Simulation summary

Calculations on the (10-10) facet of hexagonal manganese antimonide (MnSb) (P6_3/mmc) (10.3 Å thick) with PBEsol yield a surface energy per unit area of 1.0 J/m2.
Calculations on 4H-silicon carbide(10-10) (hydrogen-terminated film, 8.0 Å thick) with PW91 yield an IP of 5.1 eV.
With r2SCAN, we obtain for a neutral Ag vacancy (V_Ag) in tetragonal silver tetrafluoroaurate (AgAuF4) (I4/mcm) (supercell size: 24 atoms) (remark: doubtful: the moment doesn't fit the electron count, so bands are partly filled on this k-mesh) a total magnetization of the cell of 0.731 μB and a largest local spin magnetic moment μ_spin of 0.250 μB.
Calculations on a (11-20) film of CaAlSi (film thickness ~10 Å, plane indexed on the ordered lattice, Cd replacing the outermost Ca atoms) with PBEsol yield an electronic DOS in a window of about ±0.2 eV centered on the Fermi energy of 0.480 states/eV per atom.
Calculations on a neutral O vacancy (V_O) (site 2 of 6) in trigonal MgZn2O3 (P3m1) (36 atoms per supercell, pure elements as reference) with MACE-MPA-0 (machine-learned potential) yield a formation enthalpy of 4.2 eV.
Calculations on Se replacing Cl (Se_Cl) in vacancy-ordered double perovskite rubidium hexachloroplatinate (16.7% Se doping) with PBEsol0 yield a theoretical maximum gap around the Fermi energy of 0.903 eV, a theoretical ε(lowest unoccupied) − ε(highest occupied) of 0.000 eV, a total magnetization of the cell of 1 μB and a largest local spin magnetic moment μ_spin of 0.554 μB.
Calculations on ZrVCoSi2 (I-4m2) with PW91 (remark: doubtful: it includes the strain energy of another functional's geometry) yield a heat of formation of -0.5 eV atom⁻¹.
Calculations on rutile hafnium oxide(110) (13.8 Å thick) with PBE yield an IP of 7.3 eV.